Computed values

| Compound | Case | Theory | Remark | Result |
|---|---|---|---|---|
| Pca2_1 HfO2 (101) slab in vacuum (8 cation layers) | bulk P along [001], NH-substituted surfaces (1 O replaced per 36 Å² on each) | r2SCAN+rVV10 | not checked against measurements; includes the effect of the field from its faces' net charge; the bare film is only metastable; it may have no barrier to the lower form; only metastable | substitution energy relative to the clean slab, per O replaced by NH, with NH3 as reactant and H2O as by-product (negative if exothermic) 0.945 eV |
| Pca2_1 Hf0.5Zr0.5O2 (101) slab in vacuum (12 cation layers) | P ∥ c, alternating Hf/Zr planes, 3 H2O(ads) per face and 1 H⁺ moved (P+ face → P− face) per 37 Å² | one-shot HSE06 on r2SCAN+rVV10 orbitals and geometries | not checked against measurements; the bare film is only metastable | total adsorption energy E_ads of H2O per cell, referenced to the clean film (negative = exothermic) -8.901 eV |